Formula  Space group  System  Theory  Result
BiSb$_{2}$Te$_{3}$  P-3m1  -  r2SCAN+rVV10  volume-normalized absorption cross-section of a small spherical particle in water, averaged over λ = 400–700 nm 6.6 μm² per μm³
Pb$_{2}$In$_{4}$Cd$_{2}$Mn  C2/m  wavelength: 633, thickness: 10  r²SCAN  volume-normalized absorption cross-section of a small spherical particle in water, averaged over λ = 400–700 nm 9.2 μm² per μm³; volume-normalized absorption cross-section of a small spherical particle in water, averaged over λ = 700–1350 nm 2.0 μm² per μm³; mean interband contribution to Im ε between 800 and 2500 nm 82.6
NaCuMn4Te6  Cm  wavelength: 633, thickness: 10  r²SCAN  volume-normalized absorption cross-section of a small spherical particle in water, averaged over λ = 400–700 nm 6.3 μm² per μm³; volume-normalized absorption cross-section of a small spherical particle in water, averaged over λ = 700–1350 nm 13.7 μm² per μm³; mean interband contribution to Im ε between 800 and 2500 nm 7.4
Na2Zn11Al6  R-3m  wavelength: 633, thickness: 10  GGA-PBEsol  volume-normalized absorption cross-section of a small spherical particle in water, averaged over λ = 400–700 nm 6.2 μm² per μm³; volume-normalized absorption cross-section of a small spherical particle in water, averaged over λ = 700–1350 nm 1.7 μm² per μm³; mean interband contribution to Im ε between 800 and 2500 nm 95.8
Re$_{2}$MoTi  Fm-3m  wavelength: 633, thickness: 10  GGA-PBEsol  volume-normalized absorption cross-section of a small spherical particle in water, averaged over λ = 400–700 nm 8.7 μm² per μm³; volume-normalized absorption cross-section of a small spherical particle in water, averaged over λ = 700–1350 nm 2.8 μm² per μm³; mean interband contribution to Im ε between 800 and 2500 nm 69.0
Bi$_{6}$SnSb$_{2}$Se  Imm2  -  r2SCAN+rVV10  volume-normalized absorption cross-section of a small spherical particle in water, averaged over λ = 400–700 nm 8.7 μm² per μm³
Ga$_{9}$Cu$_{37}$Si$_{6}$  R3m  wavelength: 633, thickness: 10  GGA-PBEsol  volume-normalized absorption cross-section of a small spherical particle in water, averaged over λ = 400–700 nm 13.4 μm² per μm³; volume-normalized absorption cross-section of a small spherical particle in water, averaged over λ = 700–1350 nm 2.7 μm² per μm³; mean interband contribution to Im ε between 800 and 2500 nm 68.4
YTe$_{3}$  Cmcm  wavelength: 633, thickness: 10  r2SCAN+rVV10  volume-normalized absorption cross-section of a small spherical particle in water, averaged over λ = 400–700 nm 22.4 μm² per μm³; volume-normalized absorption cross-section of a small spherical particle in water, averaged over λ = 700–1350 nm 1.8 μm² per μm³; mean interband contribution to Im ε between 800 and 2500 nm 16.6
ordered ScSe$_{0.5}$S$_{0.5}$  R3m  -  r²SCAN  volume-normalized absorption cross-section of a small spherical particle in water, averaged over λ = 400–700 nm 28.0 μm² per μm³
Ag6GeO4(SO4)  I41/amd  -  r²SCAN  volume-normalized absorption cross-section of a small spherical particle in water, averaged over λ = 400–700 nm 6.7 μm² per μm³
Ir$_{2}$MgO$_{6}$  P321  -  r²SCAN  volume-normalized absorption cross-section of a small spherical particle in water, averaged over λ = 400–700 nm 25.3 μm² per μm³
Fe$_{3}$O$_{8}$  R-3m  -  r²SCAN  volume-normalized absorption cross-section of a small spherical particle in water, averaged over λ = 400–700 nm 23.4 μm² per μm³
GeMo$_{2}$O$_{6}$  P4$_{2}$/mnm  -  r2SCAN+rVV10  volume-normalized absorption cross-section of a small spherical particle in water, averaged over λ = 400–700 nm 5.0 μm² per μm³
LiScGe  P-62m  -  r²SCAN  volume-normalized absorption cross-section of a small spherical particle in water, averaged over λ = 400–700 nm 14.0 μm² per μm³
Ni2RhIr2  C2/m  wavelength: 633, thickness: 10  r2SCAN+rVV10  volume-normalized absorption cross-section of a small spherical particle in water, averaged over λ = 400–700 nm 7.9 μm² per μm³; volume-normalized absorption cross-section of a small spherical particle in water, averaged over λ = 700–1350 nm 1.8 μm² per μm³; mean interband contribution to Im ε between 800 and 2500 nm 106.7
Ca4ZrIr  P4/nmm  wavelength: 633, thickness: 10  GGA-PBEsol  volume-normalized absorption cross-section of a small spherical particle in water, averaged over λ = 400–700 nm 37.2 μm² per μm³; volume-normalized absorption cross-section of a small spherical particle in water, averaged over λ = 700–1350 nm 9.8 μm² per μm³; mean interband contribution to Im ε between 800 and 2500 nm 24.4